Compound & Symmetry & Case & Functional & Result \\
\hline
tetragonal Ge1 Mn1 O5 Sr1 & #78 & - & r²SCAN+U & mean atomic volume 13 Å3/atom \\
tetragonal Ge1 Mn2 Nb3 & #141 & - & DFT-r2SCAN & total magnetic moment per atom 0.0 μB/atom \\
cubic tin(IV) selenide(1 0 0) & #205 & - & r²SCAN+rVV10 & specific surface energy 0.2 J/m^2 \\
HfWO4 & P21/c & (11-1) surface & DFT-r2SCAN & specific surface energy 1.9 J/m^2 \\
triclinic Au1 F3 Zn1 & #2 & - & DFT-r2SCAN & total magnetic moment per atom 0.0 μB/atom \\
trigonal In1 N2 Sc1 & #164 & - & DFT-r2SCAN & total magnetic moment per atom 0.0 μB/atom \\
monoclinic B1 Cr1 F6 & #12 & - & r²SCAN+U & formation enthalpy -3.0 eV atom⁻¹ \\
tetragonal Ca3 N1 O1 Pm3 Tl2(1 0 0) & #99 & - & r²SCAN+rVV10 & specific surface energy 1.1 J/m^2 \\